r2SCAN meta-GGA gives Hf$_{3}$In [I4/mmm] a wavelength (dip in reflectance) of 660 nm and a reflectance (dip in reflectance) of 50 %.